Compound  System  Method  Remark  Core-level Zr 3d5/2 binding energy (from the vacuum level of the adsorbate-free surface, calibrated to one measured line) [eV]
bare m-ZrO2(-111) surface  surface Zr atom (bonded to 6 O and H, and to Si of the adsorbate; 1.3 Å below the adsorbate-free surface's top heavy atom) beside reacted Si2H6 (split into SiH3 (on O) and SiH3 (on Zr)), surface coverage 0.75 nm⁻²  PBEsol ΔSCF on r2SCAN+rVV10 geometries  its lab check passed, but had no case like this; its calibration, in a metal, may not carry over; other products may be lower; less sure, as electrons probably drifted into a level that the hole pulls down; less sure for a transition metal in a compound  186.38